DFT results

Formula & Symmetry & System & Method & Result \\
\hline
RhTi4N3 & P63/mmc & - & PBEsol & energy of formation -1.6 eV per atom \\
PbCuO₂ & Imma, #74 & - & r²SCAN & largest atomic moment 0.55 μB; magnetisation 0.00 T; lead of parallel spins over the best other order -79 meV per magnetic atom \\
HfRuTaO7 & P21/c & - & r2SCAN+rVV10 & energy of formation -2.6 eV per atom \\
Ta₅Ge & I4̄, #82 & - & r²SCAN & volume 18 Å³ per atom \\
InZr₃N₅ & P1̄, #2 & - & r²SCAN & volume 13 Å³ per atom \\
Li₂MgO₂ & I4̄2d, #122 & - & r²SCAN & net moment 0.0 μB per atom \\
CrTiO₄ & Cmmm, #65 & - & r²SCAN & energy of formation -2.7 eV per atom \\
GdO & Fm-3m & - & r²SCAN & largest atomic moment 6.94 μB; magnetisation 0.00 T; size of the spin polarisation at Fermi level 0.00 %; lead of parallel spins over the best other order -61 meV per magnetic atom \\
Ca₃La₂Fe₂Nb₂As₂N₆S & I4/mmm, #139 & double counting: fixed, bands: r2scan, kelvin: 600 & r2SCAN+DMFT at 600 K with a fixed double counting, paramagnetic & paramagnet's gap by DMFT 0.0 eV; paramagnet's largest lasting local moment along one axis by DMFT 0.52 μB; largest instantaneous local moment along one axis by DMFT 1.87 μB \\
FeNb5O14 & C2/m & - & r²SCAN & bulk modulus 168 GPa \\
CrAl4C4 & P21/m & - & PBEsol & density 3.56 g/cm³; energy above competing phases 201 meV/atom; states at Fermi level 0.29 per eV per atom \\
Si4O8(O2) & P1 & - & r2SCAN+rVV10 & net moment 0.1 μB per atom \\